DFT results

monoclinic ordered Sn₀.₅Ge₀.₅Se in P2₁/m, monoclinic, atomically thin sheet, 1 layer / HSE06@PBE / calculated Eg (direct) 1.570 eV
orthorhombic Mo₂CSi(100) surface in Pmn2₁, orthorhombic, 7.5 Å film / r2SCAN / vacuum work function 4.43 eV
monoclinic BaSeS(010) surface in Cc, monoclinic, 7.4 Å film / PET-OMat-S (machine-learned potential) / E_surf 0.51 J/m²
zinc-blende BP in F-43m, (110) surface, 11.3 Å film / WC / electron affinity 5.37 eV
WC-type molybdenum monophosphide(11-20) surface, 8.0 Å film / r2SCAN / E_surf 2.62 J/m²
trigonal GaAlB₂N₄(11-20) surface in P3m1, trigonal, 4.3 Å film / optB88-vdW (remark: doubtful: it includes the strain energy of another functional's geometry) / E_surf 1.42 J/m²
tetragonal potassium tetrafluoroaurate(III) in I4/mcm, tetragonal / PBE+D3(BJ) / calculated gap between the highest occupied and lowest unoccupied levels 2.300 eV
monoclinic Y₂GeSiO₇ in Cm, monoclinic / HSE06@PBE / calculated largest energy gap near the Fermi level 6.115 eV / calculated gap between the highest occupied and lowest unoccupied levels 6.115 eV
CoWP in Pnma, (010) surface, 3.8 Å film / PBE / density of electronic states g(E) within roughly 0.2 eV on either side of the Fermi level 1.048 states/eV per atom
trigonal molybdenum sulfoselenide in P-3m1, trigonal, Sb substituting for Se (SbSe) (site 1 of 2), 8.33% Sb / r2SCAN+D3(BJ) / net magnetic moment of the simulation cell (spin only) 0.996 μB / maximum site-projected spin moment 0.141 μB
cubic Laves phase Au₂Bi, Ge substituting for Bi (GeBi), 1 in 8 / r2SCAN (remark: doubtful) / density of electronic states g(E) within roughly 0.4 eV on either side of the Fermi level 0.222 states/eV per atom
monoclinic Au₅CuSn₆ in C2/m, monoclinic / PBEsol / mean atomic volume 21.9 Å³/atom
tetragonal Fe₂CoNi(110) surface in P4/mmm, tetragonal, 4.1 Å film / PBEsol (remark: doubtful: the cells may differ in a second way, such as a distortion that only some of them made, so their differences needn't come from the stated change) / density of electronic states g(E) within roughly 0.2 eV on either side of the Fermi level 0.726 states/eV per atom / near-EF spin polarization -58.91 %
orthorhombic ScAlGa in Imma, orthorhombic / r2SCAN / E_f -0.58 eV per atom
orthorhombic ordered Zr₀.₅Ti₀.₅Si₂ in Amm2, orthorhombic / LDA (remark: doubtful: the average over energy may be far from the value at the Fermi level itself, and can even change the other way) / density of electronic states g(E) within roughly 0.4 eV on either side of the Fermi level 0.279 states/eV per atom
monoclinic ordered In₂Te₂.₅S₀.₅ in Cm, monoclinic / PBEsol / transverse acoustic velocity vT in polycrystalline form 1.487 km/s / θD from elastic constants 152.1 K
Ge7Sn in P3m1, P substituting for Sn, 1 in 4 / MACE-MPA-0 (machine-learned potential) / ΔE_sub -0.06 eV
rhombohedral WSSe in R3m, rhombohedral, atomically thin sheet, 3 layers / r2SCAN (remark: doubtful) / valence band maximum below the vacuum level 5.87 eV
antiperovskite Y₃TlC in Pm-3m, cubic, Ga substituting for Tl (GaTl), 1 in 8 / PBEsol0 / calculated largest energy gap near the Fermi level 1.009 eV / calculated gap between the highest occupied and lowest unoccupied levels 1.009 eV
monoclinic CoNiGeSi(010) surface in P2₁/m, monoclinic, 9.8 Å film / MACE-MPA-0 (machine-learned potential) / E_surf 1.69 J/m²
rhombohedral ZrNbC₂ in R-3m, rhombohedral / PBEsol / E_f -0.81 eV per atom
niobium mononitride, slab cut parallel to the (10-10) plane, about 8 Å thick, with Ta for the outermost Nb / rev-vdW-DF2 / vacuum work function 4.22 eV
orthorhombic ordered Hf₀.₇₅Ti₀.₂₅O₂ in C222, orthorhombic, neutral missing O atom (VO) (site 1 of 3), 36-atom cell / PBE / average nearest-neighbor outward relaxation at the defect site -0.016 angstrom / maximum atomic displacement in the host lattice 0.110 angstrom
Mg2ZnCdSn4O12 in Pm / SevenNet-0 (machine-learned potential) / mean atomic volume 11.8 Å³/atom
L11 NiCu(10-10) surface, 5.7 Å film / PBEsol / average distance from each atom to its closest neighbor 2.409 angstrom / film thickness (nucleus to nucleus) 4.792 angstrom / minimum interatomic distance 2.351 angstrom
ScNb in P-6m2, (11-20) surface, 4.6 Å film / PBE / vacuum work function 3.27 eV
rhombohedral TiTaSi₂ in R-3m, rhombohedral, neutral missing Si atom (VSi), 28-atom cell / LAK / density of electronic states g(E) within roughly 0.4 eV on either side of the Fermi level 0.456 states/eV per atom
trigonal ordered MoS₀.₅Te₁.₅ in P3m1, trigonal, neutral missing Te atom (VTe) (site 1 of 3), 24-atom cell, from the pure elements / LDA (remark: doubtful: it includes the strain energy of another functional's geometry) / E_f 3.05 eV
C54-titanium disilicide, under -3% of biaxial strain in the (010) plane / LDA / density of electronic states g(E) within roughly 0.4 eV on either side of the Fermi level 0.347 states/eV per atom
body-centered tetragonal indium metal(110) surface, 9.7 Å film / PBE / E_surf 0.33 J/m²; vs experimental value: In (I4/mmm): mean surface energy 0.63 J/m² (generally measured just below the melting point)
trigonal SnPb₂SeTe₂ in P-3m1, trigonal / r2SCAN / calculated band gap Eg 0.56 eV
monoclinic InSb₃Se₃Te₃ in Cm, monoclinic, atomically thin sheet, 1 layer / PBE+D3(BJ) (remark: doubtful) / electron affinity 4.81 eV